First-principles data

Mg3Nb2O8 (space group C2/m), S substituting for O (next to 1 Nb), 1 in 16
functional: PBEsol
a-axis lattice constant: 10.49 Å
b-axis length: 6.087 Å
length of lattice vector c: 5.178 Å
d$_{avg}$ (doped site to nearest atom): 2.398 Å
volume change per atom: 0.458 %

Sc$_4$IrNi$_2$Cu (space group R-3m)
functional: r²SCAN
a-axis lattice constant: 4.503 Å
length of lattice vector c: 22.17 Å